Task: estimate the transition-state theory on optB88-vdW//r2SCAN+rVV10 (no better than guessing on published processes) result for the initial uptake of tricarbonyl(trimethylenemethane)ruthenium with no inhibitor on bare Ru(0001) versus hydroxylated hexagonal La2O3(0001), with 10.0 OH per nm² (precursor pressure of 10 Pa) (remark: r2SCAN+rVV10 missed its lab check on sticking probabilities; first steps on ideal surfaces, not a film's selectivity; the limits are for a further step that takes 1 s or no time; the slab has a lower form; this approach missed its lab check on selectivity; uptake on Ru(0001) may be too high).
Answer: lower limit of log10 of the uptake rate on Ru(0001) over that on La2O3 (150 °C) 3.6, lower limit of log10 of the uptake rate on Ru(0001) over that on La2O3 (250 °C) 3.9, lower limit of log10 of the uptake rate on Ru(0001) over that on La2O3 (350 °C) 4.1, upper limit of log10 of the uptake rate on Ru(0001) over that on La2O3 (150 °C) 6.0, upper limit of log10 of the uptake rate on Ru(0001) over that on La2O3 (250 °C) 8.5 and upper limit of log10 of the uptake rate on Ru(0001) over that on La2O3 (350 °C) 10.2